Task: estimate the revPBE result for Ta2W3CN4 in Amm2, No. 38 (-0.5% uniaxial strain along [001]).
Answer: DOS within ~0.2 eV of EF 0.326 states/eV per atom

Task: estimate the GGA-PBE result for a sheet of TiSnSe2S2 (on the lattice of ZrSnSe2S2).
Answer: DOS within ~0.2 eV of EF 0.155 states/eV per atom

Task: estimate the GGA-PBE result for TiMoSi4 in Amm2, No. 38 (+2% biaxial strain in the (001) plane).
Answer: DOS within ~0.2 eV of EF 0.691 states/eV per atom, ΔE vs. the undeformed cell 7.471 meV/atom and mean in-plane stress (negative in compression) 3.722 GPa

Task: estimate the revPBE result for TiPtRu2Si4 in Pm, No. 6 (at 10 GPa).
Answer: DOS within ~0.2 eV of EF 0.325 states/eV per atom